{"compound": "GaPtSc", "space_group": "P-62m", "method": "SCAN", "electronic DOS in a window of about ±0.4 eV centered on the Fermi energy [states/eV per atom]": 0.544}